compound	symmetry	case	theory	remark	result
YBiO3	Pnma	Pb on Bi's site, in the growth that favours it most	r2SCAN with HSE06 band edges	-	defect formation energy at the valence band maximum (q = +1) -0.01 eV
K3(CO3)F	R-3c	K_i center, under the most favorable growth conditions for the defect	r2SCAN with HSE06 band edges	further charges may be stable	defect formation energy at the valence band maximum (q = +1) -2.21 eV; defect formation energy at the valence band maximum (q = 0) 2.90 eV
dibarium trisilicate	P21	La_Ba center, at (0.08, 0, 0.11) on Wyckoff site 2a, growth optimized to form this defect	r2SCAN with HSE06 band edges	further charges may be stable	defect formation energy at the valence band maximum (q = +1) -3.60 eV
hexagonal antiperovskite Ba3SbN	-	Sb_i center, under the most favorable growth conditions for the defect	r2SCAN+rVV10 with HSE06 band edges	-	defect formation energy at the valence band maximum (q = +3) 2.92 eV; defect formation energy at the valence band maximum (q = +2) 2.83 eV
beta-trigermanium tetranitride	-	Ge_i center, in equilibrium with the host's decomposition products	r2SCAN with HSE06 band edges	further charges may be stable	defect formation energy at the valence band maximum (q = +4) 0.13 eV; defect formation energy at the valence band maximum (q = +3) -0.40 eV
HgCdTe2	Pmn21	Mn on Cd's site, in the growth that favours it most	r2SCAN+rVV10 with HSE06 band edges	-	defect formation energy at the valence band maximum (q = 0) 0.06 eV
tungstia	P21/c	Ta_W center, under the most favorable growth conditions for the defect	r2SCAN with HSE06 band edges	-	defect formation energy at the valence band maximum (q = +2) -0.35 eV; defect formation energy at the valence band maximum (q = -1) 2.67 eV
bismuth copper selenium oxide	P4/nmm	Gd_Bi center, under the most favorable growth conditions for the defect	r2SCAN with HSE06 band edges	-	defect formation energy at the valence band maximum (q = 0) 0.20 eV
tetragonal barium metatitanate	-	O_i center, under the most favorable growth conditions for the defect	r2SCAN with HSE06 band edges	By its imaginary polar vibration the perfect crystal would distort at 0 K, and these numbers are for the undistorted form	defect formation energy at the valence band maximum (q = +1) 2.04 eV; defect formation energy at the valence band maximum (q = 0) 2.87 eV; defect formation energy at the valence band maximum (q = -1) 5.96 eV; defect formation energy at the valence band maximum (q = -2) 7.87 eV
Rb2MoO2F4	Ama2	V_O center, under the most favorable growth conditions for the defect	r2SCAN with HSE06 band edges	further charges may be stable	defect formation energy at the valence band maximum (q = 0) 1.80 eV
baddeleyite-type hafnium(IV) oxide	-	Ti_Hf center, under the most favorable growth conditions for the defect	r2SCAN with HSE06 band edges	further charges may be stable	defect formation energy at the valence band maximum (q = 0) 0.44 eV; defect formation energy at the valence band maximum (q = -1) 4.45 eV; defect formation energy at the valence band maximum (q = -2) 9.56 eV
BiAsO4	P21/c	interstitial O, in the growth that favours it most	r2SCAN with HSE06 band edges	further charges may be stable	defect formation energy at the valence band maximum (q = +2) 0.56 eV